DFT results

InAl3As4 in P-43m, Cd on Al's site, an ordered alloy, with the pure elements as reservoirs / r2SCAN with HSE06 band edges (remark: not checked against measurements) / defect formation energy at mid-gap: 1.04 eV / lowest-formation-energy charge state at midgap: -1 e
equilibrium [TaO(C6H4O2)(OH)2(H2O)]⁻ + C6H6O2 ⇌ [Ta(C6H4O2)2(OH)2]⁻ + 2 H2O in aqueous solution, ligand, in any protonation state: catecholate / LC-ωPBE-D3(BJ)/SMD//B3LYP-D4 with no outer waters (remark: not checked against measurements, and ωB97M-V/SMD's mean absolute error on binding constants is 9.3 log units) / log_10 K (25 °C): 8.1
reaction Ti(N(CH3)2)3(Cp)* → Ti(N(CH3)2)3* + (Cp)* on Si-terminated C54-TiSi2(111) precovered with 17.6 Ti per nm², A = 1.82 nm² / harmonic transition-state theory on r2SCAN+rVV10//rev-vdW-DF2 (remark: the same calculation in rev-vdW-DF2 missed its lab check on clean surfaces' barriers; the program warned about an electronic state; an adsorbed state may be short-lived; may be too fast, as any rise to the separated fragments isn't counted) / lg(k_fwd/s⁻¹) at 200 °C: 13.0 / lg(k_fwd/s⁻¹) at 300 °C: 13.1 / lg(k_fwd/s⁻¹) at 400 °C: 13.1
reconstructed hydroxylated tetragonal SrTiO3(001) with SrO termination, μ2-OH bridging two Sr plus lattice OH, after adsorption of 0.8 HF/nm², cell area 1.21 nm² / r2SCAN+rVV10 (remark: a rebuilt layer, which a real surface needn't reach) / initial mean Bader charge of surface Sr later bonded to 1 added F: 1.63 e / ⟨q_Bader⟩ after modification, surface Sr coordinated by 1 added F: 1.65 e / d_bb(Sr–O), mean over intact back bonds, before modification, surface Sr bonded to 1 added F: 2.606 Å / mean interatomic distance along intact Sr–O back bonds in the modified surface, for surface Sr binding 1 added F: 2.647 Å